DFT results

At the LAK on r2SCAN geometries level, an O atom (bonded to 2 In, 1 Ga and 1 Zn; 2.93 Å from the defect) at an O vacancy holding two H (charge 0; as two H on metals; the missing O was bonded to 2 In and 1 Zn; nearest metals In at 2.0 Å, In at 2.4 Å, Zn at 3.2 Å, Ga at 3.3 Å and Ga at 3.6 Å) in InGaZnO4 in the amorphous state (remark: such values missed their lab check; a learned potential made the glass) shows a quadrupole coupling C_Q of ¹⁷O of 3.27 MHz.